Calculated properties

Compound	Space group	System	experiment	Theory	Remark	Result
orthorhombic AgBa2Sr(100) surface	No. 62	8.5 Å film	-	r²SCAN+SOC	-	work function 2.2 eV
orthorhombic Ge2PtRh(010) surface	No. 31	11.1 Å film	-	rev-vdW-DF2	doubtful: it includes the strain energy of another functional's geometry	surface energy 2.1 J/m2
SrCo2Ga2	-	(100) film, about 10 Å thick, with Sn for the outermost Ga	-	DFT (PBEsol)	-	⟨d_NN⟩ 2.461 Å; thickness between the outermost atoms 9.767 Å; distance from a substituted site to the nearest host atom in the film 2.401 Å
triclinic HfS4Se8Ti2Zr3	No. 1	-	-	rVV10	doubtful: the cells may differ in a second way, such as a distortion that only some of them made, so their differences needn't come from the stated change	mixing enthalpy with respect to C2/m Hf2TiS2Se4 and C2/m Zr2TiS2Se4 -0.269 meV per atom
monoclinic Lu2O7Si2(010) surface	No. 14	15.9 Å film	-	DFT (PBEsol)	-	E_vac − E_VBM 6.8 eV
Zr3Ir2PdAl3	-	(10-10) film, about 12 Å thick (on the ordered crystal's own axes), with Ta for the outermost Zr	-	DFT (PBEsol)	-	work function 4.6 eV
tetragonal CaCoNiSi2(100) surface	No. 119	3.9 Å film	-	HSE06 hybrid DFT	-	work function 3.9 eV
trigonal Ba2MnSe6Ti	No. 164	-	-	LAK	-	ΔH_f -1.4 eV per atom
CdSe3Zn2	-	neutral V_Zn defect in a sheet, 36-atom cell, from the pure elements	-	r²SCAN+SOC	doubtful: it includes the strain energy of another functional's geometry	E_f 2.6 eV
AlNbO4	P21212	(010) surface, 9.9 Å film	-	HSE06 hybrid DFT	-	E_vac − E_VBM 7.6 eV
FeSi-type RuSi	-	Ir_Ru defect, 1 in 16	-	r²SCANh	-	net spin magnetization integrated over the cell 1 Bohr magnetons; largest atomic spin magnetic moment 0.196 Bohr magnetons
cubic Al15CoPd8	No. 216	-	-	optB86b-vdW	-	near-Fermi-level density of states (DOS, window half-width ≈ 0.4 eV) 0.473 states/eV per atom; spin polarization near the Fermi level -15.49 %; largest atomic spin magnetic moment 1.109 Bohr magnetons
tetragonal AuBi2Ca	No. 129	neutral V_Au defect, 32-atom cell, from the pure elements	-	BEEF-vdW	doubtful: it includes the strain energy of another functional's geometry	E_f 0.4 eV
tetragonal AuCu8(101) surface	No. 139	9.9 Å film	-	PBEsol+D3(BJ)	-	near-Fermi-level density of states (DOS, window half-width ≈ 0.2 eV) 0.330 states/eV per atom
BaV2CoO8	P-3	(11-20) surface, 7.7 Å film	-	r2SCAN meta-GGA	-	CBM depth below vacuum 6.4 eV
triclinic Cs4FeO3	No. 2	-	-	GW (G0W0 from r²SCAN)	-	theoretical maximum gap around the Fermi energy 1.429 eV; theoretical HOMO-LUMO energy gap ΔE_HL 1.429 eV
rhombohedral Co4Ir3(11-20) surface	No. 166	6.6 Å film	-	r²SCAN+rVV10	-	largest atomic spin magnetic moment 2.174 Bohr magnetons
Sr4Ti2MoRuO12	I4/mmm	-	-	DFT (PBEsol)	-	cell volume per atom 12 Å³ per atom
tetragonal In2SbTe(110) surface	No. 123	9.1 Å film	-	r2SCAN meta-GGA	-	near-Fermi-level density of states (DOS, window half-width ≈ 0.2 eV) 0.324 states/eV per atom
orthorhombic AgGaMg2S4	No. 42	-	-	GW (G0W0 from r²SCAN)	-	photon energy at which the absorption coefficient reaches 10 μm⁻¹ 4.608 eV; reflectance at 589 nm 13.95 %; 589 nm refractive index 2.192; optical constant k at λ = 589 nm 0.000; 193 nm refractive index 2.584; optical constant k at λ = 193 nm 0.837
tetragonal AsB2P(110) surface	No. 122	9.8 Å film	-	TASK	-	E_vac − E_VBM 5.4 eV
tetragonal Br4Cl2Rb2Te(101) surface	No. 87	18.3 Å film	-	DFT-LDA	-	E_vac − E_VBM 6.3 eV
hexagonal perovskite Ba5Nb4O15	-	Sc_Nb defect (3-fold site), 1 in 4	-	r2SCAN meta-GGA	-	a-axis length 5.801 Å; lattice constant c 12.01 Å; mean dopant–neighbour distance over the 3 closest atoms 2.051 Å; per-atom volume change ΔV/V_0 1.282 %
tetragonal CrPd2V5	No. 115	-	-	SevenNet-l3i5 (machine-learned potential)	-	transverse wave speed c_T in a polycrystalline solid 2.165 km s⁻¹; θ_D^el 304.8 K
orthorhombic AuSr2	No. 58	neutral V_Au defect, 24-atom cell, Au-rich	-	HSE06 hybrid DFT	doubtful: it includes the strain energy of another functional's geometry	E_f 1.5 eV
Ba2Sc2Cu2Te3Se3	Cm	-	-	r2SCAN meta-GGA	-	average distance between each Te atom and its closest neighbour 2.605 Å; average distance between each Se atom and its closest neighbour 2.440 Å
CdS	Cmc21	-	CdS (wurtzite, P63mc): electron mass 0.21 m_e (300 K)	BLYP	-	CBM effective mass 0.13 mₑ
monoclinic FeNi6Pd2(010) surface	No. 12	7.1 Å film	-	DFT (PBEsol)	-	work function 4.9 eV
monoclinic AgHf2NZr	No. 10	P_N defect, 1 in 6	-	r2SCAN meta-GGA	-	ΔE_sub 3.3 eV
NaCl-type CeO	-	-	-	SCAN+rVV10	-	near-Fermi-level density of states (DOS, window half-width ≈ 0.2 eV) 0.839 states/eV per atom; mean magnitude of the group velocity on the Fermi surface 2.282 10⁵ m/s
triclinic GaTi	No. 2	neutral H_i defect, 32-atom cell	-	r2SCAN meta-GGA	-	near-Fermi-level density of states (DOS, window half-width ≈ 0.4 eV) 0.670 states/eV per atom
Ti2MoPd	P4/mmm	-	-	vdW-DF2	-	near-Fermi-level density of states (DOS, window half-width ≈ 0.4 eV) 0.767 states/eV per atom